Calculated properties

[r²SCAN+U] SnCrMgLaO₆ (Pc): hole effective mass at 23° from the normal to the bc plane = 3.0 m0, hole effective mass along the b axis = 3.0 m0, hole eff. mass (3° from [10−1]) = 4.0 m0
[r²SCAN+rVV10] ThCuCsSe₃ (Cmcm): hole eff. mass (a direction) = 0.52 m0, hole mass parallel to the c-axis = 2.2 m0, hole effective mass along the b axis = 20 m0
[r²SCAN] Cs2ZrO3 (Cmcm): hole mass parallel to the c-axis = 2.0 m0, hole effective mass along the b axis = 5.9 m0, hole eff. mass (a direction) = 13 m0
[r²SCAN] RaBeSiO4 (Cm): hole effective mass along the b axis = 1.1 m0, hole effective mass at 11° from the normal to the bc plane = 2.2 m0, hole mass 11° off the c-axis = 6.1 m0
[r²SCAN] UTm₂Na₂S₆ (C2/m): hole effective mass along the b axis = 28 m0, mh at 2° to [100] = 47 m0
[r²SCAN+U] FePO₄ (P6₃mc): in-plane (ab) hole effective mass = 5.0 m0, hole mass parallel to the c-axis = 6.8 m0
[r²SCAN+rVV10] Pr₂Br₅ (P2₁/m): hole effective mass along the b axis = 4.3 m0, hole effective mass along [10−1] = 21 m0
[r²SCAN] Li₆B₄O₉ (P2₁/c): hole eff. mass (7° from ab-plane normal) = 8.3 m0, mh at 7° to [100] = 14 m0
[r²SCAN+rVV10] C16H15AgClN3 (P-1): mh at 6° to [100] = 15 m0, hole eff. mass (7° from ab-plane normal) = 33 m0
[r²SCAN] GaTb₃O₆ (Cmc2₁): hole mass parallel to the c-axis = 0.83 m0, hole effective mass along the b axis = 8.4 m0, hole eff. mass (a direction) = 12 m0
[r²SCAN] MoCaO₄ (C2/m): hole effective mass along the b axis = 12 m0, mh at 6° to [100] = 25 m0
[r²SCAN] Tm₅As₂O₁₀Cl (C2/m): mh at 6° to [100] = 1.5 m0, hole eff. mass (6° from ab-plane normal) = 12 m0, hole effective mass along the b axis = 13 m0
[r²SCAN] RhEuSr₃O₆ (R-3c): in-plane (ab) hole effective mass = 4.4 m0, hole mass parallel to the c-axis = 4.6 m0
[r²SCAN+U] MoCrYO₆ (P-31c): in-plane (ab) hole effective mass = 8.7 m0, hole mass parallel to the c-axis = 3.1 m0
[r²SCAN] TmGdRb₂O₄ (P-3m1): in-plane (ab) hole effective mass = 2.1 m0
[r²SCAN+U] NiMgKAtO₆ (P312): in-plane (ab) hole effective mass = 8.6 m0